Calculated properties

| Compound | Symmetry | Theory | Result |
|---|---|---|---|
| IrMgPtZr | I$\bar{4}$m2 | r2SCAN | colour CIELAB (L*) 76; colour CIELAB (a*) 4; colour CIELAB (b*) 5; colour CIELAB (C*) 7 |
| CoGaTi$_2$ | P4/mmm | r2SCAN | site moments (Ti) 0.20 μB; site moments (Co) 1.66 μB |